{"compound": "gaseous AsCl2(NHMe)", "system": "name: dichloro(methylamino)arsine", "method": "ωB97X-D3(BJ)", "shortest As–Cl bond length (central atom to ligand) [angstrom]": 2.171, "maximum As–Cl distance (central atom to ligand) [angstrom]": 2.198, "arsenic–nitrogen distance [angstrom]": 1.798, "Cl-As-Cl bond angle [°]": 96, "smallest Cl–As–N bond angle [°]": 98, "maximum Cl-As-N angle [°]": 102}